Calculated properties

Task: estimate the DFT-r2SCAN result for La6Mn2InGaS14 (P3) (spins ferromagnetic).
Answer: maximum spin magnetic moment on a single atom 4.410 μB

Task: estimate the PET-OMAD-S (machine-learned potential) result for ordered Ta2V3Ge0.5Si0.5 (No. 164).
Answer: ΔEf -0.3 eV atom⁻¹

Task: estimate the DFT-r2SCAN result for Ca3In (No. 63).
Answer: crystallographic density Dx 2.689 g cm⁻³, ⟨dNN⟩ 3.288 angstrom, cell parameter a 4.083 angstrom, b-axis lattice constant 13.71 angstrom, c lattice constant 10.37 angstrom and mean In-site bond distance (CN = 8) 3.329 angstrom

Q: What does rev-vdW-DF2 give for stibnite diantimony trisulfide (applied [001]–[010] shear of +2.25%)?
A: The directional harmonic mean hole mass ⟨1/mh*⟩⁻¹ is 0.915 m₀, the E_strained − E_unstrained is 1.198 meV/atom and the shear stress is 0.713 GPa.

Task: estimate the DFT-r2SCAN result for Ga6P2AsSb3 (No. 156) (biaxially strained by +1% in the (0001) plane).
Answer: perpendicular strain ε⊥ along the (0001) normal -0.431 %

Task: estimate the r²SCAN+D3(BJ) result for tetradecafluoropentacene (C22F14) (No. 12) (4 GPa) (remark: without LO-TO splitting).
Answer: maximum zone-center phonon frequency (no LO-TO splitting) 2323 cm^-1

Task: estimate the DFT-PBEsol result for LaAuSn (No. 186) (remark: doubtful: the average over energy may be far from the value at the Fermi level itself, and can even change the other way).
Answer: density of states N(E) averaged over approximately EF ± 0.2 eV 0.220 states/eV per atom

Q: What does PET-MAD-S 1.6+D3(BJ) (machine-learned potential) give for ordered Ca0.5Ba0.5PTe1.5Se1.5 (No. 1)?
A: The mean atomic volume is 30 Å³ per atom.

Q: What does DFT-r2SCAN give for Mg3SnSe2Te2 (No. 160) (biaxially strained by -2.4% in the (11-20) plane)?
A: The average electron effective mass is 0.26 m₀.

Task: estimate the PBEsol+DMFT result for Mn3Co4Al (No. 65) (biaxially strained by +0.75% in the (001) plane).
Answer: long-time d-shell moment in the paramagnet (maximum over sites) 3.178 μB and max. instantaneous d moment 3.417 μB

Q: What does DFT-PBEsol give for Ti2PdAuGa4 (No. 38)?
A: The mean atomic volume is 16 Å³ per atom.

Task: estimate the MS0 result for TaNbC2 (P-6m2) (at 20 GPa).
Answer: mean atomic volume 10 Å³ per atom

Task: estimate the DFT-PBEsol result for Hf5RhRu4 (No. 123) (biaxially strained by -1% in the (001) plane).
Answer: E_strained − E_unstrained 4.515 meV/atom and mean in-plane stress σ∥ (positive = tensile) -4.080 GPa

Task: estimate the DFT-PBEsol result for VRu2NbN4 (No. 156).
Answer: mean atomic volume 10 Å³ per atom

Task: estimate the DFT-r2SCAN result for FeCu4Ni4 (I4/mmm).
Answer: density of states N(E) averaged over approximately EF ± 0.2 eV 0.647 states/eV per atom, electron spin polarization in an energy window around EF -51.91 % and maximum spin magnetic moment on a single atom 3.175 μB

Q: What does DFT-r2SCAN give for MnFeAu4Pd3 (No. 2) (P-1 site ordering, fraction of unlike pairs = 67%)?
A: The mean atomic volume is 16 Å³ per atom.

Q: What does DFT-r2SCAN give for Ba2BiAsO6 (No. 225)?
A: The ΔEf is -2.2 eV atom⁻¹.

Q: What does r²SCAN+D3(BJ) give for ordered Ga0.75Al0.25Se0.625S0.375 (No. 156) (biaxially strained by +3% in the (0001) plane)?
A: The calculated band gap Eg is 1.1 eV.

Task: estimate the MACE-MPA-0 (machine-learned potential) result for Ru2Co3Si10 (No. 166).
Answer: lowest optical phonon frequency at Γ (imaginary shown as negative) 56.29 cm^-1

Task: estimate the HSEsol result for LaCoNb2O7Br (P4/mmm) (+1.5% biaxial strain in the (001) plane, other dimensions held).
Answer: maximum spin magnetic moment on a single atom 2.701 μB

Task: estimate the DFT-PBEsol result for BaSrCdP2 (No. 36).
Answer: ΔEf -0.9 eV atom⁻¹

As measured, Sn2Cu5S7 (C2) has an optical gap of 1.45 eV (film, 298 K, slight Cu2-xS impurity, Tauc plot).
Task: estimate the DFT-HSE06 result for Sn2Cu5S7 (C2).
Answer: calculated band gap Eg 0.0 eV

Task: estimate the DFT-PBEsol result for FeIrNiGa (No. 216).
Answer: density of states N(E) averaged over approximately EF ± 0.2 eV 1.052 states/eV per atom, mean Fermi velocity ⟨vF⟩ 2.264 10⁵ m/s, electron spin polarization in an energy window around EF -64.60 % and maximum spin magnetic moment on a single atom 2.910 μB

Q: What does DFT-HSE06 give for Ti5Nb4Ir (No. 123) (remark: doubtful: it relaxed to a cell whose proportions differ from the given one's by over 8%)?
A: The lowest optical phonon frequency at Γ (imaginary shown as negative) is 50.06 cm^-1.